DFT-PBE predicts that YSc2Al3N6 (No. 10) (remark: doubtful: the cell and its end members may not have kept one structure) has an energy of mixing from YSc5N6 and YAl5N6 in the P2/m structure of 146.1 meV/atom.